Simulation summary

Within MS2, cassiterite (SnO$_2$) ((001) biaxial strain, ε = +3%) is found to have an energy relative to the unstrained structure of 19.31 meV/atom and an avg. in-plane stress (+ = tension) of 8.357 GPa. InN [P63/mmc] was studied in GGA-PBE, where its isotropic shear modulus μ (Hill approximation) equals 33.11 GPa, its Hill Young's modulus E$_H$ equals 92.41 GPa, its energy difference ΔE with respect to the wurtzite phase equals 376.1 meV/atom and its Poisson's ratio from the Hill-averaged bulk and shear moduli equals 0.396. Within GGA-PBEsol, orthorhombic MgSiN$_2$ (fixed MnSiN$_2$ cell) is found to have a direction-averaged hole mass m$_h$ (harmonic mean) of 1.493 m_e. Sc$_2$InN$_3$ [No. 164] ((10$\bar{1}$0) plane strained biaxially by +2%, remaining dimensions unchanged) was studied in r²SCAN (remark: without LO-TO splitting), where its maximum zone-center phonon frequency (no LO-TO splitting) equals 621 cm⁻¹. Ag$_3$AsSe$_4$ [No. 121] was studied in GGA-PBE, where its D$_{calc}$ equals 5.510 g/cm^3, its average nearest-neighbour interatomic distance equals 2.510 angstrom, its length of lattice vector a equals 6.045 angstrom, its c lattice constant equals 11.79 angstrom and its Ag-site bond length averaged over the 4 nearest neighbours equals 2.660 angstrom. SnHfO3 [R-3] was studied in rev-vdW-DF2, where its average electron effective mass equals 0.98 m_e. ordered Ga$_{0.25}$Al$_{0.75}$N [No. 6] ((010) biaxial strain, ε = +1%) was studied in MACE-MPA-0+D3(BJ) (machine-learned potential), where its average volume per atom equals 10.8 A^3/atom. In4TeSe2S [P3m1] was studied in PBE+D4, where its computed energy band gap equals 0.23 eV. Within r²SCAN, alpha-WO$_3$ [No. 129] is found to have a computed energy band gap of 0.58 eV. Experiment gives WO3 (P21/c) a band gap of 2.6 eV. Within GGA-PBE, WAl$_2$ [No. 139] is found to have an average DOS within approximately ±0.2 eV of the Fermi level of 0.794 states/eV per atom and an average v$_F$ of 3.789 10⁵ m/s. Hf$_3$BC$_2$ [No. 139] (under 4 GPa) was studied in GGA-PBE, where its length of lattice vector a equals 3.310 angstrom, its c lattice constant equals 14.00 angstrom, its D$_{calc}$ equals 12.35 g/cm^3, its average nearest-neighbour interatomic distance equals 2.292 angstrom, its smallest first-neighbour distance of boron equals 2.340 angstrom and its d$_{max}$ from B to its first coordination shell equals 2.376 angstrom. Zr$_2$TiMoS$_8$ [No. 10] (uniaxial [100] strain of +2%) was studied in rev-vdW-DF2, where its average volume per atom equals 20.2 A^3/atom. Within GGA-PBEsol, A15 V$_3$Ga is found to have an average volume per atom of 13.2 A^3/atom. ordered Si$_{1.5}$Ge$_{0.5}$C [No. 156] (under 1.5 GPa) was studied in rev-vdW-DF2, where its length of lattice vector a equals 3.019 angstrom, its c lattice constant equals 20.83 angstrom, its D$_{calc}$ equals 3.654 g/cm^3, its average nearest-neighbour interatomic distance equals 1.974 angstrom, its smallest first-neighbour distance of silicon equals 1.857 angstrom and its d$_{max}$ from Si to its first coordination shell equals 1.900 angstrom. Within GGA-PBE, Pb$_2$SnSe$_3$ [No. 164] (under 1 GPa) is found to have an average volume per atom of 28.7 A^3/atom. Within GGA-PBE, WMoCuAl$_5$ [No. 123] ((110) biaxial strain, ε = -3%) (remark: doubtful) is found to have an average DOS within approximately ±0.2 eV of the Fermi level of 0.123 states/eV per atom. NiAl$_7$ [No. 12] was studied in EAM (force field) (remark: without LO-TO splitting), where its maximum zone-center phonon frequency (no LO-TO splitting) equals 390 cm⁻¹. Lu2InGaO6 [P-6m2] was studied in rSCAN, where its direction-averaged hole mass m$_h$ (harmonic mean) equals 1.208 m_e. Within DFT-LDA, Ge2ZrTiO6 [I4mm] (remark: without LO-TO splitting) is found to have a maximum zone-center phonon frequency (no LO-TO splitting) of 856 cm⁻¹. Within r²SCAN, TiMo$_2$SnSe$_8$ [No. 12] is found to have an average volume per atom of 23.4 A^3/atom. ordered K$_{0.5}$Na$_{0.5}$Fe$_2$As$_2$ [No. 65] (treated as non-magnetic) was studied in GGA-PBE, where its D$_{calc}$ equals 5.155 g/cm^3 and its average nearest-neighbour interatomic distance equals 2.516 angstrom. Within PBE+D3(BJ), VHfSSe$_3$ [No. 156] is found to have a net spin moment of 0.17 μ_B/atom. La$_2$TaSbO$_8$ [No. 8] ((010) plane strained biaxially by +2%, remaining dimensions unchanged) was studied in GGA-PBEsol, where its average nearest-neighbour interatomic distance equals 2.043 angstrom, its smallest first-neighbour distance of oxygen equals 1.908 angstrom and its d$_{max}$ from O to its first coordination shell equals 2.107 angstrom. Within rVV10, ordered W$_{0.25}$Mo$_{0.75}$Te$_2$ [No. 25] is found to have a d$_{max}$ from Mo to its first coordination shell of 2.769 angstrom.